First-principles data

We ran r2SCAN+D3(BJ) on GaAlO₃ (R3m) (-1% equibiaxial strain in (0001)) and found that its hole effective mass (harmonic mean over directions) is 1.426 m_0, its strain energy per atom is 1.486 meV per atom and its ⟨σ∥⟩ (tension positive) is -2.494 GPa. We ran GGA-PBEsol on B₃N₂As (I4̄m2) (remark: without LO-TO splitting) and found that its ω_max(Γ) is 988 cm-1. When HfZrTiN₃ (I4mm) is calculated with GGA-PBE, the mean density of states in a window of roughly ±0.2 eV centred on EF is 0.337 states/eV per atom. In the lab, HfC (Fm-3m) shows a = 4.65 Å (fcc) and a density of 12.67 g/cm³ (fcc). We ran GGA-PBEsol on rock-salt HfC (Fm3̄m) and found that its unit-cell parameter a is 4.607 angstrom, its D_calc is 12.94 g/cm3, its mean NN distance is 2.303 angstrom and its mean Hf–neighbor distance (6 nearest neighbors) is 2.303 angstrom.